- AgCu2Zn6 in C2/m: r²SCAN V_zz at the Cu nucleus -0.75 ×10²¹ V/m², Cu quadrupolar asymmetry parameter η_Q 0.83, Cu quadrupolar coupling magnitude 3.99 MHz, highest zero-field quadrupole resonance frequency of the Cu nuclei 2.21 MHz, V_zz at the Ag nucleus -2.28 ×10²¹ V/m², Ag quadrupolar asymmetry parameter η_Q 0.72